| crystal | symmetry | case | theory | remark | result |
|---|---|---|---|---|---|
| CrMoSi4C6 | P3m1 | - | PBEsol | without LO-TO splitting | top optical phonon 796 cm⁻¹ |
| tin ditelluride | Pnnm, No. 58 | - | MACE-MPA-0 (machine-learned potential) | doubtful: it relaxed to a cell whose proportions differ from the given one's by over 8% | volume 37.4 Å³ per atom |
| ordered TaTe<sub>1.5</sub>Se<sub>0.5</sub> | P-3m1, No. 164 | - | LDA | - | density of states within about 0.4 eV of the Fermi level 0.544 states/eV per atom |
| Be2ZnCd3Te6 | P1 | - | HSE06 | - | mean electron mass 0.14 electron masses |
| indium niobate | C2/m, No. 12 | - | r²SCAN+D3(BJ)-ATM | - | theoretical smallest direct gap 4.305 eV |
| NaCl-type cadmium selenide | - | (110) plane strained biaxially by -1.2% | r²SCAN | - | density of states within about 0.2 eV of the Fermi level 0.153 states/eV per atom; mean Fermi velocity 3.133 10⁵ m/s; energy relative to the unstrained cell 2.556 meV/atom; mean in-plane stress, positive in tension -1.498 GPa |
| RuIrO<sub>4</sub> | Cmmm, No. 65 | - | PBEsol | - | longitudinal speed of sound in a polycrystal 6.736 km/s; transverse speed of sound in a polycrystal 3.307 km/s; elastic Debye temperature 506.7 K |
| CGe2Si5 | P3m1 | +2.25% shear strain between [11-20] and [1-100] | OFR2 | - | theoretical band gap 0.00 eV |
| Sc<sub>2</sub>ZnC | P6<sub>3</sub>/mmc, No. 194 | - | PET-OMat-S (machine-learned potential) | without LO-TO splitting | top optical phonon 464 cm⁻¹ |
| tin monoselenide | P2<sub>1</sub>/m, No. 11 | pressurized to 1.5 GPa | PET-MAD-S 1.6 (machine-learned potential) | - | lowest optical phonon at the zone centre (negative if imaginary) 34.67 cm⁻¹ |
| CdAg<sub>6</sub>Al | P-6m2, No. 187 | - | LDA (VWN) | - | density of states within about 0.2 eV of the Fermi level 0.334 states/eV per atom |
| CaCd<sub>3</sub>O<sub>4</sub> | Cmmm, No. 65 | - | DD-r²SCANH | - | theoretical band gap 2.25 eV |